When La2Co2O5 (Ima2) is calculated with r²SCAN, the cell volume per atom is 14 Å^3/atom. When monoclinic Mn3RuSnSb3 (#15) is calculated with r²SCAN, the cell volume per atom is 20 Å^3/atom. When monoclinic NiMn(PO4)2 (#12) is calculated with r²SCAN, the cell volume per atom is 10 Å^3/atom. When Pb2CdCl6 (Pmc21) is calculated with r2SCAN+rVV10, the cell volume per atom is 24 Å^3/atom. When YRu2As2 (I4/mmm) is calculated with r²SCAN, the cell volume per atom is 17 Å^3/atom. We ran r²SCAN on cubic CsMgCd (#215) and found that its cell volume per atom is 48 Å^3/atom. We ran PBEsol on hexagonal U3TiSb5 (#193) and found that its cell volume per atom is 23 Å^3/atom. When tetragonal Li2MgCoN2 (#122) is calculated with r²SCAN, the cell volume per atom is 10 Å^3/atom. When Mn3Ni2PtAs3 (I-4m2) is calculated with r²SCAN, the cell volume per atom is 16 Å^3/atom. When BaIn2As2 (P63/mmc) is calculated with r2SCAN+rVV10, the cell volume per atom is 30 Å^3/atom. We ran PBE on Be4AlPS4 (Imm2) and found that its cell volume per atom is 16 Å^3/atom. We ran r²SCAN on orthorhombic Cr3VSe2S4 (#44) and found that its cell volume per atom is 19 Å^3/atom. We ran r2SCAN+U on monoclinic MnTiCl5 (#12) and found that its cell volume per atom is 25 Å^3/atom. We ran r2SCAN+rVV10 on tetragonal RbReN3Cl5 (#139) and found that its cell volume per atom is 25 Å^3/atom. We ran r2SCAN+rVV10 on cubic VIrSi (#216) and found that its cell volume per atom is 15 Å^3/atom. When hexagonal CsTbSe2 (#194) is calculated with PBE, the cell volume per atom is 33 Å^3/atom.